Computed values

| Formula | Space group | Case | Method | Result |
|---|---|---|---|---|
| TiPt3 | #59 | neutral missing Ti atom, Ti-rich chemical potentials | PBE | ΔEf 4.47 eV |
| LiYTe2(10-13) | #164 | - | r2SCAN+rVV10 | γ_surf 0.51 J/m2 |